## SrF2(111) surface, reaction Sr(OCH3)* + F* + Si(CH3)3(OCH3)(g) → Sr(OCH3)2* + SiF(CH3)3(g) at a top Sr atom (originally bonded to 7 F), 1.29 nm^2 surface supercell
HSE06-D3(BJ)//r2SCAN+rVV10 results
remark: not checked against measurements
reaction energy of ligand uptake: 0.29 eV

## cobalt aluminide (CoAl) [Pm-3m, no. 221], mode I cleavage on (110), cleaved between atomic layers 1.99 Å apart, each surface terminated by both Co and Al
r²SCAN results
remark: alternating moments, which are left out, would lower it
unrelaxed separation energy at an opening displacement of 0.15 Å: 0.170 J m-2
unrelaxed separation energy at an opening displacement of 0.3 Å: 0.584 J m-2
unrelaxed separation energy at an opening displacement of 0.45 Å: 1.117 J m-2
unrelaxed separation energy at an opening displacement of 0.53 Å: 1.420 J m-2
unrelaxed separation energy at an opening displacement of 0.6 Å: 1.686 J m-2
unrelaxed separation energy at an opening displacement of 0.8 Å: 2.407 J m-2

## atomic N adsorbed on α-cristobalite SiO2(101) with 4.9 Si-H per nm², θ = 0.61 nm⁻²
r2SCAN+rVV10 results
remark: at best metastable, as a reacted form is lower in r2SCAN+rVV10; a bond of the surface opens
net Bader charge of the adsorbate: -0.67 e
adsorption-induced change in vacuum level, ΔE_vac: 0.01 eV
absolute Hirshfeld spin moment of the adsorbate: 0.69 μ_B

## amorphous mixed oxide of indium, gallium and zinc in the atomic proportions 5:1:6, Zn atom (bonded to 4 O at 1.91 to 2.01 Å) (the lower in coupling of 2 such), non-defective cell, melt-quench realization 7
r²SCAN results
remark: such values missed their lab check; a learned potential made the glass
C_Q (e²qQ/h) of ⁶⁷Zn: 18.6 MHz
ηQ: 0.87

## initially unpassivated palladium (111) surface with fluorine adsorbed to an areal density of 11.4 atoms/nm², removal of one surface atom as PdF2(g), 0.79 nm^2 surface supercell
RPBE//r2SCAN+rVV10 results
remark: not checked against measurements; a rebuilt layer, which a real surface needn't reach; an upper bound; its electronic state is in doubt; r2SCAN+rVV10's magnetism here may be an artefact
E_rem, lowest value among the sites found, any ligands sourced from the surface: 1.54 eV

## amorphous ZrF4, reaction Zr* + 4 F* + 4 H2(g) → Zr vacancy + ZrH4(g) + 4 HF(g) at a top Zr atom (originally bonded to 6 F), 1.39 nm² cell
RPBE//r2SCAN+rVV10 results
remark: r2SCAN+rVV10 missed its lab check on which materials etch; one site of one small amorphous model
overall reaction energy, normalised to the number of atoms removed: 10.46 eV

## Al-for-In substitution in the near-interface region of an a-Al2O3/bixbyite In2O3(001) stack, 6.6 Å from interface 1, on the bixbyite In2O3 side
HISS results
remark: one site in one model; a metastable level in HSE06; involves a charge at which the stack's own anions bond to each other; the same calculation in HSE06 missed its lab check
+2/+1 transition level above the VBM of bixbyite In2O3: 2.02 eV

## reaction Ru(dmpd)2* → Ru(CH3C(CH)CHC(CH2)CH3)(dmpd)* + H* on Ru(0001) precovered with 5.0 H per nm², 1.59 nm² cell, dmpd: 2,4-dimethylpentadienyl
harmonic transition-state theory on optB88-vdW//rev-vdW-DF2 results
remark: the same calculation in rev-vdW-DF2 missed its lab check on clean surfaces' barriers; the search may have missed a lower arrangement of the layer; may be too fast, as any rise to the separated fragments isn't counted
lg(k_fwd/s⁻¹) at 200 °C: 11.5
lg(k_fwd/s⁻¹) at 300 °C: 11.8
lg(k_fwd/s⁻¹) at 400 °C: 12.0

## amorphous In-Ga-Zn oxide (In:Ga:Zn = 2:3:1), O atom (bonded to 3 In and 1 Zn; 2.72 Å from the defect) at an O vacancy (charge 0; the missing O was bonded to 1 In, 1 Ga and 2 Zn; nearest metals Ga at 1.3 Å, Zn at 1.8 Å, Zn at 1.9 Å, In at 2.4 Å and In at 3.3 Å)
r²SCAN results
remark: not checked against measurements; a learned potential made the glass; with the core hole its sign may differ
initial-state chemical shift of the O 1s binding energy from its mean in the defect-free film: -0.35 eV
initial-state oxygen 1s core-electron binding energy minus that of the same atom without the defect: -0.18 eV

## diamond cubic silicon, pair made of a Cu interstitial defect and a substitutional Ge dopant, μ_tot(q = +1) = 0 μB, μ_tot(q = 0) = 1 μB
HSE results
remark: depends on the cell's size; such values missed their lab check
emission linewidth at 0 K for electron capture by the +1 charge state: 0.04 eV
emission bandwidth at 0 K for hole capture by a center of charge 0: 0.04 eV

## O vacancy with added H and OH near the interface of SiO2 on Si(001) (model 3), in the amorphous SiO2, 5.6 Å away from interface 1
r²SCAN results
remark: one site in one model; this method missed its lab check
equilibrium Si-H bond length, charge state 0: 1.461 Å
harmonic ν(Si-H) at charge state 0: 2343 1/cm
Si-H stretch wavenumber with anharmonic correction, charge 0: 2281 1/cm
Si-D stretch frequency in the harmonic approximation, charge state 0: 1686 1/cm
anharmonic Si-deuterium stretching vibrational frequency in the 0 charge state: 1654 1/cm

## gallium zinc oxide (amorphous, 1 Ga per 2 Zn), O atom (bonded to 2 Ga and 1 Zn; 2.73 Å from the defect) at interstitial H (charge -1; as H on metal; nearest metals Zn at 1.6 Å, Zn at 2.0 Å, Zn at 2.4 Å, Ga at 2.5 Å and Ga at 2.9 Å)
r²SCAN results
remark: such values missed their lab check; a learned potential made the glass; usually not the lowest form at this charge; includes a lasting rearrangement of the glass
electric quadrupole coupling constant C_Q of the O-17 nucleus: 4.76 MHz
ηQ: 0.33

## beta-Ga2O3 [C2/m], Mg on Ga's site next to Sn on Ga's site, charge 0, on the Ga site with 6 O at 1.94 to 2.07 Å
r²SCAN results
remark: such values missed their lab check, which had only other elements
Ga 2p EB(defective) − EB(pristine) in the initial-state picture for an atom 2.8 Å from the defect centre: 0.02 eV
Ga 2p EB(defective) − EB(pristine) in the initial-state picture for an atom 4.0 Å from the defect centre: -0.17 eV
Ga 2p EB(defective) − EB(pristine) in the initial-state picture for an atom 4.5 Å from the defect centre: -0.26 eV
Ga 2p EB(defective) − EB(pristine) in the initial-state picture for an atom 4.7 Å from the defect centre: 0.20 eV

## indium gallium oxide (amorphous, 1 In per 5 Ga), O atom (bonded to 1 In and 2 Ga; 2.92 Å from the defect) at interstitial H (charge -1; as H on metal; nearest metals Ga at 1.5 Å, Ga at 3.0 Å, Ga at 3.0 Å, Ga at 3.2 Å and Ga at 3.3 Å)
HSE06 on r2SCAN geometries results
remark: such values missed their lab check; a learned potential made the glass; usually not the lowest form at this charge
electric quadrupole coupling constant C_Q of the O-17 nucleus: 4.76 MHz

## threefold-coordinated Ge with two Si and one Ge neighbours and an unpaired dangling bond, near SiO2 on relaxed Si0.5Ge0.5(001), 0.9 Å into the Si0.5Ge0.5 from interface 1, total charge 0, reaction: Ge• + H2S → Ge-SH + H
RPBE results
remark: one path at one site in one model; the released atom ends up bonded, not free; not checked against measurements
energy of reaction (final minus initial state): 0.32 eV

## the reactant complex of the gas-phase reaction Mo(MeCp)(CO)(NO) + SiF(OH)(OSiH3)2 → MoH(OSiF(OSiH3)2)(MeCp)(CO)(NO), singlet; second reactant: a molecular model of a silanol beside a fluoride; surface modeled: silica
PBE0-D3(BJ)//ωB97X-D3(BJ) results
remark: not checked against measurements
enthalpy minus the summed enthalpies of the isolated reactants, all at 298 K: -175.0 kJ mol⁻¹

## gallium zinc oxide (amorphous, 5 Ga per 1 Zn), Ga atom (with a share of the trapped electrons; neighbours O at 1.92, 1.92, 2.11 and 2.27 Å; nearest metal Ga at 2.43 Å; 1.69 Å from the defect) at an O vacancy holding one H (charge -1; as H on metal; the missing O was bonded to 3 Ga and 1 Zn; nearest metals Ga at 1.6 Å, Ga at 1.7 Å, Ga at 2.3 Å, Zn at 2.6 Å and Ga at 3.4 Å)
LAK ΔSCF on r2SCAN geometries results
remark: not checked against measurements; a learned potential made the glass; metals trap two of the electrons; without the cell's charged background, about 0.2 eV higher per unit of positive charge
Ga 2p chemical shift in binding energy, referenced to the average of all Ga sites in the defect-free film: -0.68 eV

## rutile TiO2 [P42/mnm], F on O's site next to F on O's site, charge +1, spin 1/2, about C1 symmetry, nucleus: Ti with 6 O at 2.01 to 2.04 Å, with the most spin
r2SCAN on HSE06 geometries results
remark: this charge is never the stable one
net spin within the atom's Voronoi cell: 0.483 electrons

## HF2⁻-mediated In–O bond breaking with NH4⁺ participation in the In2O3 model compound In(OH)2(H2O)-OIn(OH)2(H2O) in water, 3 additional explicit water molecules, 1 M preassociated etchant, incoming ligand binds to the metal first
ωB97M-V/C-PCM//B3LYP-D4 results
remark: this method missed its lab check; includes the metal's uptake of water; the metal may hold too few waters; forms with a further bridge, which can be much lower, were left out
relative Gibbs energy of the post-reaction complex (25 °C, separated reactants as zero): -91.0 kJ mol⁻¹

## amorphous InGaZnO4, reaction Ga-O + HBr → Ga-Br + H-O of one molecule with one Ga-O bond, at one 2 Å bond picked for a low transition state, with the attacked Ga bonded to 5 O, and the leaving O to 2 Ga and 2 In at angles of 93°, 100° and 121° to the bond
PBE0-D3(BJ) on r2SCAN+rVV10 geometries results
remark: a learned potential made the glass
calculated zone-center band gap of the bare supercell before adding the molecule: 3.34 eV

## divanadium nitride (V2N) [P-31m, no. 162], Y diffusion by exchange with a vacancy, V-site substitutional–vacancy pair, vacancy also on the V site
RPBE on r2SCAN geometries results
remark: the same calculation in r2SCAN missed its lab check
activation energy of diffusion at a fixed vacancy concentration: 2.05 eV

## 4H-silicon carbide [P63mc, no. 186], pair made of a N interstitial defect and C-site Cl, 4H polytype, charge -1, spin 1/2, on the hexagonal site of C, about Cs symmetry, nucleus: C with 4 Si at 1.85 to 1.89 Å, 4.27 Å from the atom with the most spin, mean of 2 alike
r2SCAN on HSE06 geometries results
remark: in a test radical the isotropic part was over 25% off the all-electron value
¹³C Fermi contact term a: 14.4 MHz
anisotropic ¹³C HFC A_aniso (A∥ = A_iso + 2A_aniso): 0.82 MHz

## 2L Ga2Te3 (α-In2Se3 type, fourfold sides inward, AcBbA BcCaB), stacking sequence read from the bottom up, capital letters denote anions
HSE06 on r2SCAN+rVV10 geometries results
remark: not checked against measurements; a layer's own planes slip at some shifts, so it may keep its form only by symmetry
electrostatic potential offset Δφ of the upper layer relative to the lower (averaged over atomic positions): -36.1 mV

## a-GeSe2, one Ne atom
r2SCAN on r2SCAN+rVV10 geometries results
remark: not checked against measurements; a learned potential made the glass
solution energy E_sol at the lowest-energy site (gas-phase reference, negative = bound, median over 5 simulation cells): -0.05 eV